{"compound": "CaAu2", "space_group": "Imma", "system": "neutral H interstitial, 24-atom cell", "method": "r2SCAN+D4", "density of states within about 0.4 eV of the Fermi energy [states/eV per atom]": 0.310}
{"compound": "SrLiP", "space_group": "P-6m2, No. 187", "system": "substitutional Lu impurity at the Sr site, site fraction 1/8", "method": "PBEsol+D3(BJ)", "remark": "doubtful: the moment doesn't fit the electron count, so bands are partly filled on this k-mesh", "net spin magnetic moment per cell [μ_B]": 0.815, "maximum site-projected spin moment [μ_B]": 0.035}
{"compound": "TlYMg(10-10)", "space_group": "P-62m, No. 189", "system": "12.9 Å thick film", "method": "GGA-PBEsol", "work function φ [eV]": 3.44}
{"compound": "Al4Ga4AsSb7", "space_group": "Cm, No. 8", "system": "substitutional Ge impurity at the Al site (site 4 of 4), site fraction 1/12", "method": "r²SCAN", "remark": "doubtful", "substitution energy E_sub [eV]": 1.42}
{"compound": "Al8RhIr2", "system": "slab cut parallel to the (001) plane, ~11 Å thick, indexed on the ordered crystal's axes, outermost Al replaced by Ti", "method": "GGA-PBEsol", "work function φ [eV]": 4.48}
{"compound": "CsBr3(010)", "space_group": "Pnma, No. 62", "system": "6.5 Å thick film", "method": "r²SCAN", "E_vac − E_VBM [eV]": 6.37}
{"compound": "Al7CoTa2Ti2", "space_group": "Imm2, No. 44", "system": "neutral interstitial H, 24-site supercell", "method": "GGA-PBEsol", "density of states within about 0.4 eV of the Fermi energy [states/eV per atom]": 0.562, "spin polarization ratio near the Fermi energy [%]": -1.07, "net spin magnetic moment per cell [μ_B]": 0.622, "maximum site-projected spin moment [μ_B]": 0.315}
{"compound": "Sn2Pb3SeTe4(110)", "space_group": "I4/mmm, No. 139", "system": "9.5 Å thick film", "method": "MACE-MPA-0 (machine-learned potential)", "surface energy γ [J/m²]": 0.19}
{"compound": "Ga3Co2Fe3", "space_group": "R3m, No. 160", "system": "neutral Co-on-Fe antisite (next to 6 Co, 1 Fe and 7 Ga), 48-site supercell", "method": "vdW-DF2", "density of states within about 0.4 eV of the Fermi energy [states/eV per atom]": 0.775, "net spin magnetic moment per cell [μ_B]": 0.051, "maximum site-projected spin moment [μ_B]": 2.528}
{"compound": "K2PbHfSe4", "space_group": "P2/m", "system": "neutral Se interstitial, 32-atom cell", "method": "r²SCAN", "maximum change in position of a host atom [Å]": 1.232}
{"compound": "Zr2Hf2Se5Te3", "space_group": "P3m1, No. 156", "system": "neutral vacant Se site (site 5 of 5), 36-site supercell", "method": "optB88-vdW", "density of states within about 0.4 eV of the Fermi energy [states/eV per atom]": 0.368}
{"compound": "Y3AlSe2", "space_group": "Immm", "method": "LDA", "wavenumber of the lowest-lying optical phonon at the Brillouin zone centre (negative if imaginary) [cm⁻¹]": 84.01}
{"compound": "Al16Pt7Ti6", "space_group": "Fm-3m, No. 225", "system": "substitutional Si impurity at the Al site (13-fold site), site fraction 1/16", "method": "GGA-PBEsol", "density of states within about 0.4 eV of the Fermi energy [states/eV per atom]": 0.343}
{"compound": "AlCuSc2", "space_group": "P4/mmm, No. 123", "system": "substitutional Zr impurity at the Sc site, Zr doping level: 2.78%", "method": "HSE", "density of states within about 0.4 eV of the Fermi energy [states/eV per atom]": 0.494}
{"compound": "Cu2Ca3O5(010)", "space_group": "Immm, No. 71", "system": "5.7 Å thick film", "method": "GGA-PBEsol", "surface energy γ [J/m²]": 1.22}
{"compound": "Al5NiCo2(100)", "space_group": "I4mm, No. 107", "system": "4.0 Å thick film", "method": "v2-sregTM", "density of states within about 0.2 eV of the Fermi energy [states/eV per atom]": 0.642}